First-principles data

Formula & System & Theory & Remark & Result \\
\hline
aqueous cleavage of the Si-O bond of Si(OH)3-OB(OH)3⁻ (a cluster model of borosilicate glass) by HF2⁻ with NH4⁺ & 3 further explicit waters, etchant at 1 mol/L, its parts already together, associative path & LC-ωPBE-D3(BJ)/SMD//B3LYP-D4 & this method missed its lab check & effective activation Gibbs energy at 25 °C (maximum rise above the lowest preceding minimum, reactants included) 49.9 kJ mol⁻¹; log10(k_Eyring/s⁻¹) per bond at 25 °C with 1 mol/L pre-associated etchant 4.0 \\
the aqueous cleavage of the Ti-N bond of Ti(OOH)(OH)2-NHTi(OH)3 (a cluster model of titanium nitride in peroxide) by water & 3 further explicit waters, in pure water, hydrolysis & PBE0-D3(BJ)/SMD//B3LYP-D4 & this method missed its lab check; the metal has fewer neighbors than in many solids, so may react far more easily than its film; the metal may hold too few waters; ωB97M-V's barriers on metals are below measured ones; forms with a further bridge, which can be much lower, were left out & effective activation Gibbs energy at 25 °C (maximum rise above the lowest preceding minimum, reactants included) 16.4 kJ mol⁻¹; log10 of the reaction rate per bond in 1/s from the Eyring equation for pure water at 25 °C 9.9 \\
aqueous reaction in which the HO₂⁻ anion oxidizes the germanium–silicon bond of the SiGe model cluster Ge(OH)F₂-SiH₃ & 3 further explicit waters, etchant at 1 mol/L, an alternative to the lowest path found, multistep oxidation & ωB97M-V/C-PCM//B3LYP-D4 & this method missed its lab check; rough, as a constrained structure stands in for a saddle; ωB97M-V's barriers for Ge and SiGe are far above those from measured etch rates & effective activation Gibbs energy at 25 °C (maximum rise above the lowest preceding minimum, reactants included) 92.9 kJ mol⁻¹ \\
breaking of the Zn-S bond in a cluster model of ZnS, Zn(OH)(H₂O)₂-SH, on reaction with H₃PO₄ in the aqueous phase & 3 further explicit waters, etchant at 1 mol/L, an alternative to the lowest path found, a path on which the metal first binds the new group & PBE0-D3(BJ)/SMD//B3LYP-D4 & this method missed its lab check; the metal has fewer neighbors than in many solids, so may react far more easily than its film; the metal may hold too few waters; ωB97M-V's barriers on metals are below measured ones & effective activation Gibbs energy at 25 °C (maximum rise above the lowest preceding minimum, reactants included) 67.3 kJ mol⁻¹ \\
the aqueous cleavage of the Ge-O bond of Ge(OGeH3)(OH)2-OGeH3 (a cluster model of GeO2) by acid hydrolysis with H3O⁺ & 3 further explicit waters, etchant at 1 mol/L, an alternative to the lowest path found, associative path & LC-ωPBE-D3(BJ)/SMD//B3LYP-D4 & this method missed its lab check; probably too high, as the hydronium must stay beside the bond & effective activation Gibbs energy at 25 °C (maximum rise above the lowest preceding minimum, reactants included) 55.3 kJ mol⁻¹ \\
GeH₂(GeH₃)-GeH₃ + H₂O₂ reaction in water (Ge–Ge bond oxidation, Ge cluster model) & 2 further explicit waters, etchant at 1 mol/L, one-step oxidation & ωB97M-V/SMD//B3LYP-D4 & this method missed its lab check; ωB97M-V's barriers for Ge and SiGe are far above those from measured etch rates & effective activation Gibbs energy at 25 °C (maximum rise above the lowest preceding minimum, reactants included) 167.4 kJ mol⁻¹; log10 of the per-bond transition state theory rate in s⁻¹ at 25 °C in 1 M etchant -16.5; log_10 of the per-bond second-order Eyring rate constant (M⁻¹ s⁻¹) at 25 °C in the dilute limit -16.5 \\
ClO⁻-mediated Si–H bond oxidation of the Si model cluster Si(SiH₃)F₂–H in water & 3 further explicit waters, etchant at 1 mol/L, an alternative to the lowest path found, multistep oxidation & ωB97M-V/C-PCM//B3LYP-D4 & this method missed its lab check; rough, as a constrained structure stands in for a saddle; only the oxidant's O transfer was searched, and its Cl transfer may be much faster & effective activation Gibbs energy at 25 °C (maximum rise above the lowest preceding minimum, reactants included) 56.1 kJ mol⁻¹ \\
the aqueous cleavage of the Ti-O bond of TiF3-OTi(OH)3 (a cluster model of TiO2) by OH⁻ & 3 further explicit waters, etchant at 1 mol/L, hydrolysis & ωB97M-V/C-PCM//B3LYP-D4 & this method missed its lab check; rough, as its top isn't a saddle; the metal has fewer neighbors than in many solids, so may react far more easily than its film; the metal may hold too few waters; ωB97M-V's barriers on metals are below measured ones; forms with a further bridge, which can be much lower, were left out & effective activation Gibbs energy at 25 °C (maximum rise above the lowest preceding minimum, reactants included) 41.1 kJ mol⁻¹; log10 of the per-bond transition state theory rate in s⁻¹ at 25 °C in 1 M etchant 5.6 \\